Calculated properties

* bare W(110) vs. amorphous Si3N4, NH2 and NH densities 4.3 and 4.3 nm⁻², initial uptake of dichlorobis(cyclopentadienyl)hafnium after the inhibitor (dimethylamino)trimethylsilane (100 Pa; a layer with a one-molecule gap in each cell wherever it stays), precursor at 10 Pa: transition-state theory on optB88-vdW//r2SCAN+rVV10 (no better than guessing on published processes) (remark: r2SCAN+rVV10 missed its lab check on sticking probabilities; first steps on ideal surfaces, not a film's selectivity; one patch of a glass that a learned potential made; the limits are for a further step that takes 1 s or no time; the reference surface relaxed to a lower form; the slab has a lower form; this approach missed its lab check on selectivity; uptake on W(110) may be too high) lower estimate of log10 of the relative uptake rate, W(110) vs. Si3N4, at T = 250 °C 3.8, lower estimate of log10 of the relative uptake rate, W(110) vs. Si3N4, at T = 350 °C 1.0, upper limit of the common logarithm of the uptake rate on W(110) divided by that on Si3N4, 250 °C 5.6, upper limit of the common logarithm of the uptake rate on W(110) divided by that on Si3N4, 350 °C 5.6